Calculated properties

compound; symmetry; method; result
B14 Nb13 Pt1; #5; BEEF-vdW; N(E) within ~0.4 eV of EF 0.320 states/eV per atom
Nb2 S6 V1; #8; r2SCAN+D3(BJ); "N(E) within ~0.4 eV of EF 0.293 states/eV per atom; electron spin polarization in an energy window around EF -58.04 %; Voigt–Reuss–Hill shear modulus 30.32 GPa; modulus of elasticity (Hill average) 75.32 GPa; highest spin magnetic moment among all atomic sites 1.405 Bohr magnetons; Voigt-Reuss-Hill Poisson ratio ν_VRH 0.242"